r2SCAN predicts that Pa8Ni6In in R-3, no. 148 has a magnetic moment of 0.0 μB per atom.